Calculated properties

At the r2SCAN+rVV10 level, rhombohedral TbRbS2 [R-3m] shows a shear modulus G of 30.4 GPa, a tensile modulus of 75.6 GPa, a Poisson's ratio ν of 0.24, a mass density of 4.72 g/cm3, a bulk modulus of 48.9 GPa and a universal anisotropy of 0.61.